Computed values

Task: estimate the PBEsol+DMFT at 600 K, paramagnetic result for Nb2O3Ta in P4/mmm (double counting: following, kelvin: 600).
Answer: DMFT-calculated electronic gap of the paramagnet 0.0 eV, m*/m_band (DMFT) 1.1, DMFT-calculated electronic heat capacity coefficient per f.u. 6.8 mJ/(mol K²), largest long-time local moment (z component, paramagnetic DMFT) 0.1 μ_B and max. local √⟨m_z²⟩ (DMFT) 1.58 μ_B

Q: What does r2SCAN give for BiMg2InO6 in R3?
A: The average electron effective mass is 0.37 mₑ.

Task: estimate the r²SCAN+D3 result for Cs2H6Pt in Fm-3m.
Answer: mean atomic volume 19.5 Å³/atom

Task: estimate the r2SCAN result for C2TaTi in R-3m.
Answer: net spin moment 0.00 μ_B/atom